{"compound": "the gas-phase abstraction Ru(C2H5)Cp(CO)2 + O → Ru(C2H4)Cp(CO)2 + OH", "method": "ωB97X-D3(BJ)", "change in entropy from reactants to products at 298 K and 1 bar [J/(mol K)]": 35.3, "zero-point energy difference (products minus reactants) [kJ/mol]": -16.9}
{"compound": "protolytic elimination of HI from SiH2I2 + PH3 to form PH2SiH2I in the gas phase", "method": "ωB97X-D3(BJ)", "change in entropy from reactants to products at 298 K and 1 bar [J/(mol K)]": 2.1, "zero-point energy difference (products minus reactants) [kJ/mol]": -4.2}
{"compound": "gas-phase formation of HfH4 and BH2I from HfH3I and BH3 via ligand exchange", "method": "ωB97X-D3(BJ)", "change in entropy from reactants to products at 298 K and 1 bar [J/(mol K)]": -1.4, "zero-point energy difference (products minus reactants) [kJ/mol]": -3.8}
{"compound": "protolytic elimination of HBr from W(CH3O)Br4 + CH3OH to form W(CH3O)2Br3 in the gas phase", "method": "ωB97X-D3(BJ)", "change in entropy from reactants to products at 298 K and 1 bar [J/(mol K)]": -22.8, "zero-point energy difference (products minus reactants) [kJ/mol]": -9.1}
{"compound": "the gas-phase protolysis Cu(acac)2 + (CH3)3CNH2 → Cu((CH3)3CNH)(acac) + Hacac", "system": "Hacac: acetylacetone (enol), acac: acetylacetonate", "method": "ωB97X-D3(BJ)", "change in entropy from reactants to products at 298 K and 1 bar [J/(mol K)]": 24.0, "zero-point energy difference (products minus reactants) [kJ/mol]": -2.8}
{"compound": "gas-phase silylation Ti(CH3)2Cp2 + SiH4 → Ti(SiH3)(CH3)Cp2 + CH4", "method": "ωB97X-D3(BJ)", "change in entropy from reactants to products at 298 K and 1 bar [J/(mol K)]": -4.9, "zero-point energy difference (products minus reactants) [kJ/mol]": 7.8}
{"compound": "the gas-phase ligand exchange SiHCl2CH2CH3 + Zn(C2H5)2 → SiCl2(CH2CH3)2 + ZnH(C2H5)", "method": "ωB97X-D3(BJ)", "change in entropy from reactants to products at 298 K and 1 bar [J/(mol K)]": -22.2, "zero-point energy difference (products minus reactants) [kJ/mol]": -2.0}
{"compound": "gas-phase insertion reaction of SiF2 with IrCl3 giving Ir(SiClF2)Cl2", "method": "ωB97X-D3(BJ)", "change in entropy from reactants to products at 298 K and 1 bar [J/(mol K)]": -165.6, "zero-point energy difference (products minus reactants) [kJ/mol]": 8.5}